DFT results

V_O near the Al2O3/4H-SiC(0001) interface, depth 4.3 Å in a-Al2O3 from interface 2 with the C face (000-1) of 4H-SiC, site with 3 Al neighbours | hybrid DFT (HSE06) (remark: one site in one model; not converged with the cell's size; a lower structure may be missing; this method missed its lab check) | transition level above valence band of 4H-SiC (+2/0): 1.52 eV | transition level below conduction band of 4H-SiC (+2/0): 1.61 eV | transition level above valence band of amorphous Al2O3 (+2/0): 3.58 eV | transition level below conduction band of amorphous Al2O3 (+2/0): 1.86 eV
amorphous In-Ga mixed oxide with a molar In-to-Ga ratio of 1:1, O atom (neighbours Ga at 1.83 Å (which has 4 O), In at 2.14 Å (4 O), In at 2.17 Å (6 O); 2.18 Å from the defect) at an O vacancy (charge +2; the missing O was bonded to 1 In and 2 Ga; nearest metals Ga at 2.3 Å, Ga at 2.3 Å, Ga at 2.6 Å, Ga at 2.8 Å and In at 3.1 Å) | DFT (r2SCAN) (remark: such values missed their lab check; a learned potential made the glass) | quadrupole coupling C_Q of ¹⁷O: 4.11 MHz | field-gradient asymmetry η: 0.51
gas-phase ion-pair formation e⁻ + InMePh → InMe⁺ + Ph⁻ + e⁻ | CCSD(T)//ωB97X-D3(BJ) (remark: not checked against measurements) | thermochemical threshold energy at 0 K: 7.84 eV
orthorhombic Si2N2O (space group Cmc21, no. 36), B_i migration, path: the lowest for long-range travel within one plane, charge -1 | DFT (r2SCAN) (remark: a rival form or path lies close; not checked against measurements) | migration barrier at a hydrostatic volume change of -1.5%: 3.356 eV | migration barrier at a hydrostatic volume change of +1.5%: 3.438 eV | migration barrier at -2% biaxial strain in the (001) plane: 3.129 eV | migration barrier at +2% biaxial strain in the (001) plane: 3.676 eV | migration barrier at -1% strain under uniaxial stress along [100]: 3.366 eV | migration barrier at +1% strain under uniaxial stress along [100]: 3.440 eV
wurtzite MgSe, 180° domain wall, (11-20) wall plane, {11-20} inversion domain boundary, biaxially strained by +3% in the plane normal to [0001] | LDA on r²SCAN+rVV10 geometries (remark: not checked against measurements) | wall energy: 68.5 mJ/m² | barrier for the whole wall to move one step: 60.3 mJ/m²
β-Ga2O3 (space group C2/m), N on O's site, threefold (two tetrahedral Ga neighbors) O site, charge +1, N relaxed off the site | hybrid DFT (HSE06) | on-site force constant of N (softest direction): 20.9 eV/Å² | on-site force constant of N (intermediate direction): 22.0 eV/Å² | on-site force constant of N (stiffest direction): 22.9 eV/Å²
initially bare anatase TiO2(101), after replacing 3.4 O per nm² by 2 F each, removal of one surface atom as TiF4(g), 1.16 nm² cell | RPBE//r²SCAN+rVV10 (remark: not checked against measurements; an upper bound) | removal energy (at the easiest site found, with any ligands taken from the surface): 1.20 eV
amorphous InGaZnO4, O atom (bonded to 2 In, 1 Ga and 1 Zn; 3.47 Å from the defect) at an O vacancy holding two H (charge +2; as one H on metal and a hydroxyl; the missing O was bonded to 1 In, 1 Ga and 1 Zn; nearest metals Zn at 1.9 Å, Ga at 2.0 Å, In at 2.5 Å, Ga at 2.7 Å and Ga at 3.1 Å) | DFT (r2SCAN) (remark: not checked against measurements; a learned potential made the glass; without the cell's charged background, about 0.2 eV higher per unit of positive charge; with the core hole its sign may differ) | initial-state O 1s binding-energy shift (relative to its element's mean in the defect-free film): 0.50 eV | initial-state O 1s binding-energy shift (relative to the same atom without the defect): 0.13 eV